DFT results

Crystal & Space group & Case & Functional & Result \\
\hline
rhombohedral AgBa₂O₆I & R-3, No. 148 & Br_I center, 1 of 4 replaced & BLYP & theoretical gap between filled and empty levels 0.022 eV \\
Sn3Si3C4Ge2 & Cm & neutral Sn vacancy (next to 4 C), 36-atom cell & DFT (r2SCAN) & mean outward shift of the defect site's first shell of neighbours 0.343 Å; largest shift of a host atom 0.352 Å \\